Computed values

the gas-phase reaction SiH2Br2 → SiBr2 + H2 was studied in ωB97M(2)//PBE0-D3(BJ) (remark: the same calculation in ωB97M-V missed its lab check), where its one-step enthalpy of the transition state relative to the reactants at 298 K equals 299.9 kJ mol⁻¹.

Within rev-vdW-DF2//r2SCAN+rVV10, the etch step *AlCl + *Cl → AlCl2(g) (the Al is an adatom, and takes Cl from the terrace) on RuAl(110) with 4.0 Cl per nm² on its terrace (1.00 nm² cell) (remark: not checked against measurements; its electronic state is in doubt; r2SCAN+rVV10's magnetism here may be an artefact; the open-shell product is less sure) is found to have an overall reaction energy to the desorbed products of 3.67 eV, an energy change on desorption of the gaseous product of 3.50 eV and a desorption energy of the gas-phase product from its most stable adsorbed configuration found of 3.51 eV.

bcc Mo(111) slab with one N adsorbate atom per surface supercell (155 Å² surface cell) was studied in PBEsol + Boltzmann transport (remark: the same calculation in r2SCAN missed its lab check), where its diffuse scattering fraction 1 - p (0 for specular scattering) equals 0.901, its slope of film resistivity versus inverse thickness per surface, thick-film limit equals 10.14 μΩ cm nm, its σ_diff per defect equals -8.5 Å² and its Δ(ρt)/n_d with n_d in nm⁻² (clean surface as reference) equals -0.95 μΩ cm nm.

a free-standing (-101) film of 8 cation layers cut from monoclinic (P21/c) HfO2 (with 3 × (O replaced by NH) on each face per 35 Å² cell) was studied in LDA on r2SCAN+rVV10 geometries (remark: not checked against measurements), where its E_surf (mean of both faces, relative to the crystal and free NH3 and H2O at 0 K) equals 2.91 J/m², its energy with respect to the bulk monoclinic (P21/c) phase and isolated NH₃ and H₂O molecules at 0 K equals 786.6 meV per cation and its reaction energy ΔE per replacement of O with NH on the pristine film, consuming NH₃ and releasing H₂O (negative if favourable) equals 0.861 eV.

Within harmonic transition-state theory on optB88-vdW//rev-vdW-DF2, the reaction Al(CH3)* → Al* + CH3* on Al-terminated γ-TiAl(110) (remark: the same calculation in rev-vdW-DF2 missed its lab check on barriers) is found to have a 200 °C forward rate constant, log10(k/s⁻¹) of -0.6, a 300 °C forward rate constant, log10(k/s⁻¹) of 1.6, a 400 °C forward rate constant, log10(k/s⁻¹) of 3.2 and a log10 of the reverse rate coefficient in s⁻¹ per surface site at 300 °C, for unit coverages of the reacting species of 10.7.

Au migration by the interstitial mechanism in C in Fd-3m (path: the lowest for long-range travel, charge -1) was studied in PBEsol (remark: the same calculation in r2SCAN missed its lab check), where its migration volume (positive if pressure raises the barrier) equals 1.2 Å³, its dE_m/dε for in-plane biaxial strain, (001) plane (ε > 0 in tension, min. over orientations) equals -113 meV/%, its biaxial strain sensitivity of the activation energy for migration, (001) plane, tension positive, signed maximum over orientations equals -3 meV/%, its lower limit over orientations of the slope of hopping barrier versus tensile strain, uniaxial loading along [110] equals -413 meV/% and its highest change in migration barrier per unit tensile strain over all orientations, uniaxial stress along [110] equals 359 meV/%.

Co incorporated on the Al sublattice (Co_Al) in α-alumina was studied in DD-RSH-CAM (remark: this method missed its lab check on levels), where its 300 K emission peak width (FWHM) for capture of a CBM electron by the 0 charge state equals 0.85 eV.

Within ωB97M(2) with measured sublimation enthalpies and rev-vdW-DF2's formation energy of the solid, the reaction Ni(tmeda)Cl2(g) + 5/2 SiH4(g) → NiSi2(s) + tmeda(g) + 1/2 SiCl4(g) + 5 H2(g) (tmeda: tetramethylethylenediamine) (remark: the same calculation in ωB97M-V missed its lab check) is found to have a ΔH(298 K) of reaction of -1.53 eV.

Within CCSD(T)//PBE0-D3(BJ), the gas-phase reaction PMe3 + H2O → PMe2(OH) + CH4 (remark: not checked against measurements; the barrier from the reactants' complex may be much higher) is found to have a H_TS − ΣH(separated reactants) at 298 K, one step of 303.0 kJ mol⁻¹.

A full inhibitor layer of pyridine (bound by pyridine → pyridine*) on clean Ru(0001) (1.57 nm² cell, 2.5 molecules per nm²) was studied in RPBE//r2SCAN+rVV10 (remark: r2SCAN+rVV10 missed its lab check on layers' densities and losses), where its average ΔE of reaction per molecule equals -0.27 eV and its reaction energy of re-inserting the least stable molecule into the layer equals -0.01 eV.

P42/nmc tetragonal Hf₀.₅Zr₀.₅O₂ containing 12.5% indium and 12.5% niobium on the metal sites (stress-free, one quasi-random Hf12Zr12In4Nb4O64 cell) was studied in HSE06 (remark: not checked against measurements; the tetragonal cell is distorted, and is tetragonal only on average), where its computed band-gap energy (counting any defect levels) equals 5.00 eV.

a bilayer of H-MoSTe (Te-Mo-S from the bottom) on WSe2 in AbA BcB stacking (sites lettered from the bottom, anions in capitals, strained to a common lattice) was studied in r2SCAN+rVV10 (remark: not checked against measurements), where its energy of the valence band top at the Gamma point measured from the vacuum level above equals -6.131 eV, its wavefunction weight on layer 1 from the bottom at the valence band edge E_v equals 2 %, its wavefunction weight on layer 2 from the bottom at the valence band edge E_v equals 98 %, its E_CBM at K w.r.t. the vacuum above the top surface equals -5.256 eV, its layer-projected weight of the conduction band minimum (CBM) on layer 1 from the bottom equals 100 % and its layer-projected weight of the conduction band minimum (CBM) on layer 2 from the bottom equals 0.00 %.

Within r2SCAN-D4//ωB97X-D3(BJ), the dissociative attachment process e + TiH₂ → H⁻ + TiH in the gas phase (remark: not checked against measurements) is found to have a thermochemical onset at 0 K of 1.91 eV.

tetragonal (P42/nmc) HfO2 with Mg on 6.25% of the cation sites and Ta on 12.5% of the cation sites (stress-free, one quasi-random Hf26Ta4Mg2O64 cell) was studied in r2SCAN (remark: the same calculation in r2SCAN+rVV10 missed its lab check; the tetragonal cell is distorted, and is tetragonal only on average; functionals disagree widely), where its direction-averaged clamped-strain static permittivity equals 42.9, its smallest principal component of the clamped static dielectric tensor equals 18.8, its intermediate principal clamped static permittivity ε^S equals 50.7 and its highest principal static relative permittivity at constant strain equals 59.3.

CH₂NH₂/HfSi(210) (Si termination, lattice parameters b < c < a) was studied in rev-vdW-DF2, where its Bader charge on the adsorbate (net) equals -0.42 e, its work function change upon adsorption at one adsorbate per 1.07 nm² equals -0.72 eV and its highest adsorbate normal-mode frequency (harmonic approximation) equals 3473 1/cm.

An O atom (bonded to 1 In and 2 Ga; 3.67 Å from the defect) at an O vacancy (charge +2; the missing O was bonded to 1 In, 2 Ga and 1 Zn; nearest metals Ga at 2.3 Å, In at 2.4 Å, Ga at 2.5 Å, Ga at 2.8 Å and Zn at 2.9 Å) in amorphous InGaZnO₄ (a-InGaZnO₄) was studied in LAK on r2SCAN geometries (remark: such values missed their lab check; a learned potential made the glass), where its electric quadrupole coupling constant C_Q of the O-17 nucleus equals 5.59 MHz.

the gas-phase dissociation Ta(allyl)Cl4⁻ → TaCl4 + allyl⁻ was studied in ωB97M-V//ωB97X-D3(BJ) (remark: not checked against measurements), where its dissociation energy at 0 K equals 3.94 eV.

Within HSE06, an O vacancy near the interface of monoclinic HfO2(001) on amorphous SiO2 (0.8 Å into the monoclinic HfO2 from interface 2, at a site bonded to 2 Hf) (remark: one site in one model) is found to have a total spin magnetisation in charge state 0 of 0.00 μ_B and a shortest Hf-Hf distance across the vacancy in charge state 0 of 3.23 Å.

the gas-phase dissociation AlMe2(SH) → AlMe(SH) + CH3 was studied in ωB97M-V//ωB97X-D3(BJ) (remark: not checked against measurements), where its BDE at 0 K equals 3.61 eV.

Within B2GP-PLYP-D3(BJ)//ωB97X-D3(BJ), the electron-induced heterolytic dissociation Ni(C₂H₄)(CO) → Ni(C₂H₄)⁻ + CO⁺ in the gas phase (remark: not checked against measurements; the double hybrid and the other functionals disagree) is found to have a thermochemical onset at 0 K of 16.67 eV.

the reaction RhCl(CO)2* + O* → RhCl(CO)* + CO2* on Rh(111) precovered with 9.9 O per nm² (1.01 nm² cell) was studied in harmonic transition-state theory on rev-vdW-DF2 (remark: this method missed its lab check on clean surfaces' barriers; the layer rearranges into a higher form than its reference, and a lower one may exist; the search may have missed a lower arrangement of the layer; the barrier may be too low, as DFT didn't follow the whole path; DFT didn't follow the whole path; may be too fast, as any rise to the separated fragments isn't counted), where its base-10 logarithm of the per-site forward rate constant in s⁻¹ at 200 °C and unit coverages equals 1.5, its base-10 logarithm of the per-site forward rate constant in s⁻¹ at 300 °C and unit coverages equals 3.6 and its base-10 logarithm of the per-site forward rate constant in s⁻¹ at 400 °C and unit coverages equals 5.0.

Ag on W's site in WN in Pm-3m was studied in optB86b-vdW on r2SCAN geometries (remark: not checked against measurements), where its dissolution energy of Ag with elemental bulk Ag and W as reference states equals 4.59 eV.

anatase-type TiO₂ doped with 1 Ti-site W and 2 O-site N per 8 formula units (lowest arrangement found, stress-free, space group Cm, the ideal anatase cell's axes a ≤ b, single domain at 0 K and fixed strain) was studied in PBEsol (remark: the same calculation in r2SCAN+rVV10 missed its lab check), where its large-signal ε_r (E ∥ b, ±1 MV/cm) equals 62.8, its polarization change ΔP along b under a field of 1 MV/cm applied in the stiffer sense equals 5.05 μC/cm², its volumetric capacitive energy density at 1 MV cm⁻¹ along b, for the field sign giving the smaller induced polarization equals 2.45 J/cm³, its field-induced polarization at 1 MV/cm along b in the softer sense equals 5.90 μC/cm² and its W_st (1 MV/cm, E ∥ b, softer sense) equals 3.03 J/cm³.

Within r2SCAN+rVV10, the 6-cation-layer unsupported (112) slab of anatase TiO₂ (space group I41/amd) (with 1 × (O replaced by 2 Cl) on each face per 29 Å² cell) (remark: not checked against measurements) is found to have an in-plane surface stress τ in the direction of the 5.34 Å cell vector (positive in tension) of -2.15 N/m, an in-plane surface stress normal to the 5.34 Å lattice vector (positive = tensile) of -1.94 N/m and an absolute shear surface stress along the 5.34 Å lattice vector of 0.25 N/m.